OH-terminated amorphous Ta2O5 (4.7 OH nm⁻²), bis(ethylcyclopentadienyl)ruthenium adsorbed on a full inhibitor layer of bis(dimethylamino)dimethylsilane (bound by SiMe2(NMe2)2 + H* → SiC4H12N* + C2H7N; 3.1 per nm²), less one molecule per cell,, cell footprint 1.27 nm² by transition-state theory on ωB97M-V//r2SCAN+rVV10 (remark: not checked against measurements; one patch of a glass that a learned potential made; the slab has a lower form; with estimated vibrations) => Arrhenius activation energy of molecular desorption (250 °C) 0.73 eV, log10 of the rate constant of molecular desorption in s⁻¹ (150 °C) 9.5, log10 of the rate constant of molecular desorption in s⁻¹ (250 °C) 11.2, log10 of the rate constant of molecular desorption in s⁻¹ (350 °C) 12.3
aqueous reaction H3PO4 + Sn(OH)3(OSi(OH)3) → Si(OH)3(OP(O)(OH)2) + Sn(OH)4, 1 M undissociated species in pure water, implicit solvent only by LC-ωPBE-D3(BJ)/SMD//B3LYP-D4 (remark: checked against only a few measurements) => Gibbs energy of reaction at 25 °C 1.0 kJ/mol
a-InGaZnO4, 14 non-hydroxyl O atoms (those within 4 Å of the defect) at interstitial H (charge -1; as a hydroxyl; nearest metals Ga at 2.4 Å, Zn at 2.6 Å, In at 2.8 Å, Ga at 3.1 Å and Zn at 3.3 Å) by DFT-r2SCAN (remark: not checked against measurements; a learned potential made the glass; metals trap two of the electrons, and in HSE06 such forms are almost never as stable as charge +1; includes a lasting rearrangement of the glass; without the cell's charged background, about 0.2 eV higher per unit of positive charge) => mean initial-state O 1s binding-energy shift (relative to the same atoms without the defect) -0.06 eV
SiMe2Cl2 adsorbed on hydroxylated monoclinic ZrO2(-111), with 4.5 bridging OH per nm², intact molecule, surface coverage 0.75 nm^-2 by RPBE-D3//r2SCAN+rVV10 (remark: not checked against measurements; partly dissociated, with a bond stretched by over 18%; at best metastable, as a reacted form is lower in r2SCAN+rVV10; a bond of the surface opens) => adsorption energy (negative if bound) -0.48 eV
dissociation of adsorbed WHBr into adsorbed WBr and H on W(110) by harmonic transition-state theory on r2SCAN+rVV10//rev-vdW-DF2 (remark: the same calculation in rev-vdW-DF2 missed its lab check on barriers) => log10 of the forward rate constant in s⁻¹ (200 °C) 7.9, log10 of the forward rate constant in s⁻¹ (300 °C) 8.8, log10 of the forward rate constant in s⁻¹ (400 °C) 9.5, log10 of the backward rate constant in s⁻¹ (300 °C, per site at unit coverages) 9.4
(Zn, Hf)-codoped w-GaN with Zn on 8.33% and Hf on 8.33% of cation sites, (0001) layer biaxially strained by -2%, one Ga40Zn4Hf4N48 quasirandom cell, no configurational averaging by r2SCAN+rVV10 => mean Born effective charge of N (perpendicular to c) -2.65 e, mean Born effective charge of N (along c) -2.84 e
(101) face of alpha-cristobalite SiO2 carrying 4.9 hydroxyls per square nanometre as single silanols, N atom (in C6H20HfN3O3Sn; bonded to 2 C, Sn and Hf) of the adsorbed product of the step Hf-O-H* + Sn(NMe2)4 → Hf-O-Sn(NMe2)3* + HNMe2 (earlier: HfCl4 binds at O-H and loses Cl as HCl, then H2O replaces the grafted group's Cl with OH, releasing HCl (three times)), 0.61 nm⁻² coverage by r2SCAN+rVV10 (remark: the product may have lower forms) => bond length N-C 1.47 Å, bond length N-Sn 2.11 Å, bond length N-Hf 2.51 Å, height above the adsorbate-free surface's top heavy atom 3.1 Å
free-standing (001) slab of polar orthorhombic (Pca21) HfO2 with 6 cation layers, c as the polar axis, 1×2 supercell of area 52 Å², positive and negative faces capped with 2 OH⁻ and 2 H⁺ respectively, 1 Hf replaced by Ti in the cation layer nearest the positive face by one-shot HSE06 on r2SCAN+rVV10 orbitals and geometries (remark: not checked against measurements; sensitive to the arrangement of H; the k-mesh can miss a band edge) => ionisation energy (polarization's positive face) 7.58 eV, ionisation energy (polarization's negative face) 6.61 eV, electron affinity (polarization's positive face) 2.35 eV, electron affinity (polarization's negative face) 1.38 eV, calculated band gap (counting any surface states) 5.2 eV
gas-phase reaction [BiBr3]2 → 2 BiBr3 by ωB97M(2)//PBE0-D3(BJ) (remark: not checked against measurements) => dissociation enthalpy at 298 K 47.1 kJ/mol
bare Ru(0001) surface, (cyclopentadienyl)tris(dimethylamido)hafnium adsorbed on a full inhibitor layer of 1,3-dimethylimidazol-2-ylidene (bound by IMe → C5H7N2* + ½ H2; 3.8 per nm²), less one molecule per cell,, cell footprint 1.57 nm² by r2SCAN+rVV10 => shortest distance from the molecule's H to an inhibitor's H 2.09 Å, height of the precursor's Hf above the undisturbed layer's top heavy atom 2.1 Å, net Bader charge of the adsorbed molecule -0.04 e
hydrogen interstitial defect in a-Ga-Zn-O, Ga/Zn = 2/1, 168-atom cell, configuration 2 by HSE06 + transition-state theory with r2SCAN prefactors (remark: a learned potential made the glass; the activation energy is too high, to judge by measurements) => activation energy of the defect's diffusivity (charge +1, 100 to 400 °C) 1.12 eV, log10 of the diffusivity's Arrhenius prefactor in cm²/s (charge +1, 100 to 400 °C) -1.7
diamond cubic Si in Fd-3m, Zn–Fe complex (Zn_Si–Fe_i), total magnetic moment 4 μB for q = 0 and 3 μB for q = -1 by DFT-r2SCAN (remark: such barriers missed their lab check, and real ones can be far lower) => Marcus capture barrier (electron capture at charge 0) 0.16 eV, Marcus capture barrier (hole capture at charge -1) 0.66 eV
Ag in Fm-3m, substitutional Mn dopant (Mn_Ag) by DFT-PBEsol => local magnetic moment of the Mn defect atom along the cell's 4.07 μB
bare Mo(110), surface Mo atom (bonded to 10 Mo, and to O of the adsorbate; 0.4 Å above the adsorbate-free surface's top heavy atom) beside intact adsorbed MoO2Cl2, coverage 0.89 per nm² by r2SCAN on r2SCAN+rVV10 geometries (remark: partly dissociated, with a bond stretched by over 18%; at best metastable, as a reacted form is lower) => Bader charge of Mo (ground state) 0.50 e, Bader charge of Mo (with the core hole, counting its charge) 0.06 e
gas-phase reaction ZnH(OiPr) → Zn + iPrOH by transition-state theory on ωB97M(2)//PBE0-D3(BJ) (remark: not checked against measurements) => log10 of the high-pressure rate constant in s⁻¹ (200 °C) -16.2, log10 of the high-pressure rate constant in s⁻¹ (300 °C) -10.9, log10 of the high-pressure rate constant in s⁻¹ (400 °C) -7.2
gaseous [ZrMe4]2 by PBE0-D3(BJ) => dipole moment 2.28 D, HOMO energy -7.02 eV, calculated HOMO-LUMO gap 5.64 eV, zero-point energy 723.4 kJ/mol, standard entropy at 298 K 659 J/(mol K), harmonic wavenumber of the strongest infrared band 533 cm-1